First-principles data

Q: What does r2SCAN give for MnCoAl (#63)?
A: The net moment is 0.0 μB per atom.

Task: estimate the r2SCAN+rVV10 result for ordered Cs0.5Rb0.5Cu2F6 (#4).
Answer: net moment 0.0 μB per atom

Task: estimate the r2SCAN result for BaRuF5 (#14) (remark: the magnetic order is undecided).
Answer: net moment 0.1 μB per atom

Q: What does r2SCAN+U give for MnVSiO4 (#62)?
A: The net moment is 0.0 μB per atom.